DFT results

1. YPd6Sn4 (No. 187): r2SCAN meta-GGA wavelength of the reflectance dip 660 nm, reflectance at the dip 50 %
2. MgPtGe (F-43m): r2SCAN meta-GGA wavelength of the reflectance dip 400 nm, reflectance at the dip 21 %